ordered Mg0.5Cd0.5Te0.25S0.75 (space group Pm) was studied in r²SCAN, where its average bond length from Te to its 4 closest atoms equals 2.844 Å and its average bond length from S to its 4 closest atoms equals 2.519 Å.

CsAlF4 (space group P4/mmm) (on the lattice of RbAlF4) was studied in BEEF-vdW, where its softest optical mode frequency at q = 0 (negative if unstable) equals 89.40 cm^-1.

Within PBEsol, AgCu (space group Pmmn) (remark: without LO-TO splitting) is found to have a maximum zone-center phonon frequency (no LO-TO splitting) of 209 cm^-1.

Within PET-MAD-S 1.6 (machine-learned potential), Ba3SeTe2 (space group Immm) is found to have a bulk modulus B of 33 GPa.